* initially bare β-Si3N4(10-10), then modified (added HF: 0.8 per nm²), recoil ejection of NH from the surface, kick along the outward normal to the group NH as a whole, which has 2 N-Si bonds to the surface and whose N lies 2.06 Å below the highest atom, 1.32 nm² cell at 0 K, one trajectory after a recoil of 9.198 eV: r2SCAN molecular dynamics maximum magnitude of the restoring force acting on the outgoing NH 7.15 eV/Å, Δz of NH at F$_{max}$ 0.62 angstrom, off-normal angle of the NH trajectory as it gets clear of the surface 37 degrees, in-plane COM kinetic energy of the outgoing NH as it escapes the surface 0.26 eV, rotation-vibration kinetic energy of the NH fragment as it breaks free of the surface 0.43 eV, slab kinetic energy as NH clears the surface 1.14 eV